First-principles data

Task: estimate the r2SCAN meta-GGA result for an O atom (bonded to 3 Ga; 3.78 Å from the defect) at an O vacancy holding one H (charge -1; as H on metal; the missing O was bonded to 2 Ga and 1 Zn; nearest metals Ga at 1.9 Å, Zn at 1.9 Å, Ga at 2.4 Å, Zn at 3.2 Å and Ga at 3.3 Å) in amorphous gallium-zinc oxide (1:1 Ga:Zn) (remark: not checked against measurements; a learned potential made the glass; metals trap two of the electrons, and in HSE06 such forms are almost never as stable as charge +1; without the cell's charged background, about 0.2 eV higher per unit of positive charge; with the core hole its sign may differ).
Answer: initial-state chemical shift of the O 1s binding energy from its mean in the defect-free film 0.33 eV and initial-state contribution to the O 1s binding energy shift, referenced to the same atom with no defect present -0.08 eV

Task: estimate the r2SCAN meta-GGA result for an O atom (neighbours Zn at 2.02 Å (which has 4 O), Zn at 2.06 Å (4 O), Zn at 2.08 Å (4 O), In at 2.13 Å (5 O); 2.32 Å from the defect) at an O vacancy (charge +2; the missing O was bonded to 3 In and 2 Zn; nearest metals Zn at 2.2 Å, In at 2.4 Å, In at 2.4 Å, Zn at 2.4 Å and In at 2.6 Å) in amorphous indium-zinc oxide (1:2 In:Zn) (remark: not checked against measurements; a learned potential made the glass; without the cell's charged background, about 0.2 eV higher per unit of positive charge; with the core hole its sign may differ).
Answer: initial-state chemical shift of the O 1s binding energy from its mean in the defect-free film 0.58 eV and initial-state contribution to the O 1s binding energy shift, referenced to the same atom with no defect present 0.97 eV